When MgCd2ZnTe4 in I-4 is calculated with r²SCAN+rVV10, the energy of formation is -0.64 eV per atom.